First-principles data

Q: What does PBE+U give for orthorhombic SrTa4V2O16 (Amm2, orthorhombic)?
A: The ΔEf is -3.03 eV atom⁻¹.

Task: estimate the PET-OMat-S (machine-learned potential) result for trigonal Ni5CuSn6 (P-3m1, trigonal).
Answer: ΔEf -0.21 eV atom⁻¹

Q: What does LDA give for trigonal TaWCN (P3m1, trigonal)?
A: The ΔEf is -0.82 eV atom⁻¹.

Task: estimate the GGA-PBEsol result for orthorhombic In2GaP3 (Imm2, orthorhombic).
Answer: ΔEf -0.26 eV atom⁻¹